When ordered Ga0.75Al0.25P0.5As0.5 [R3m] is calculated with DFT (r2SCAN), the min. optical phonon freq. at Γ (imag. as negative) is 58.35 1/cm, the lattice thermal conductivity at 300 K, averaged over x, y and z is 36.82 W m⁻¹ K⁻¹, the κL (⊥ c, 300 K) is 42.40 W m⁻¹ K⁻¹ and the average κL at 300 K (isotopically pure) is 37.84 W m⁻¹ K⁻¹.